Al1 O3 Sc1(100) slab (C2/m), 18.5 Å film | rigid-ion Morse (force field) | γ_surf: 1.01 J/m^2
InGaS2 (R3m), sheet, 4 layers | PBE+D4 (remark: doubtful) | electron affinity (EA): 5.34 eV
Ga3 S4 Sb1 (I4/mmm) | DFT (LDA) (remark: doubtful) | near-Fermi-level density of states (DOS, window half-width ≈ 0.2 eV): 0.493 states/eV per atom
Ge1 Ir1 Pt1 Si1 (P21/m) | PET-OMat-S (machine-learned potential) | E_form: -0.57 eV/atom
YPtSb (F-43m), (110) surface, 11.5 Å film | DFT-PBEsol | work function φ: 3.68 eV
B2 Ru1 (Pmmn), neutral vacancy on the Ru sublattice (V_Ru), 24-atom cell, Ru-rich | r²SCAN+rVV10 (remark: doubtful: it includes the strain energy of another functional's geometry) | E_f: 4.35 eV
Fe1 Mo1 Ni1 Pt1(110) slab (P4mm), 5.7 Å film | PET-OMat-S (machine-learned potential) | γ_surf: 2.44 J/m^2
pyrolusite (MnO2), neutral vacancy on the Mn sublattice (V_Mn), 24-atom cell | DFT (LDA) | near-Fermi-level density of states (DOS, window half-width ≈ 0.4 eV): 0.519 states/eV per atom | spin polarization ratio near the Fermi energy: -13.61 % | net spin magnetisation per cell: 3.178 μ_B | largest local spin magnetic moment μ_spin: 1.822 μ_B